DFT results

When AgZn7Ga4 intermetallic (space group P-3m1, trigonal) is calculated with r²SCAN, the absorption cross section per unit volume of a small sphere in water from 400 to 700 nm is 4.9 μm²/μm³ and the absorption cross section per unit volume of a small sphere in water from 700 to 1350 nm is 1.3 μm²/μm³.
When FeIrSi (space group Pnma) is calculated with r²SCAN, the partial DOS of Fe 3d states at E_F per eV and Fe atom is 1.00, the partial DOS of Ir 5d states at E_F per eV and Ir atom is 0.40 and the partial DOS of Si 3p states at E_F per eV and Si atom is 0.16.